First-principles data

Task: estimate the r²SCAN result for the (111) facet of tetragonal CSi3 in P-4m2.
Answer: E_surf 1.10 J m⁻²

Q: What does r²SCAN give for the (102) facet of tetragonal B2GeNb5 in I4/mcm?
A: The E_surf is 2.67 J m⁻².

Task: estimate the r²SCAN result for the (20-1) facet of monoclinic La3Mg7Tl4 in C2/m.
Answer: E_surf 0.85 J m⁻²

Task: estimate the r²SCAN result for the (02-21) facet of rhombohedral AlB6O18Sr6Y in R-3.
Answer: E_surf 1.03 J m⁻²

Q: What does r²SCAN give for the (110) facet of monoclinic CuGaSSe in Cc?
A: The E_surf is 0.50 J m⁻².

Q: What does r²SCAN give for the (10-1) facet of monoclinic ClGe2La3 in C2/m?
A: The E_surf is 0.63 J m⁻².

Q: What does r²SCAN give for the (10-14) facet of rhombohedral O2RbSc in R-3m?
A: The E_surf is 0.46 J m⁻².

Task: estimate the r²SCAN result for the (010) facet of orthorhombic Fe7Ni5 in Cmmm.
Answer: E_surf 2.52 J m⁻²

Q: What does r²SCAN give for the (311) facet of orthorhombic Cs2HfO3 in Cmcm?
A: The E_surf is 0.48 J m⁻².

Task: estimate the r²SCAN+rVV10 result for the (10-15) facet of hexagonal dysprosium in P63/mmc.
Answer: E_surf 1.23 J m⁻²

Task: estimate the r²SCAN+rVV10 result for the (0001) facet of trigonal ordered GaSe0.5S0.5 in P3m1.
Answer: E_surf 0.09 J m⁻²

Q: What does r²SCAN give for the (10-14) facet of rhombohedral LuO2Rb in R-3m?
A: The E_surf is 0.59 J m⁻².

Q: What does r²SCAN give for the (001) facet of tetragonal InLaO in P4/nmm?
A: The E_surf is 0.79 J m⁻².

Task: estimate the r²SCAN result for the (001) surface of Tb4GeSi3 in Pmm2.
Answer: E_surf 1.04 J m⁻²

Q: What does r²SCAN+rVV10 give for the (211) surface of BiGa2Se4 in P4/nnc?
A: The E_surf is 0.46 J m⁻².

Task: estimate the r²SCAN result for the (12-33) surface of Fe7Ni2 in P-3m1.
Answer: E_surf 2.55 J m⁻²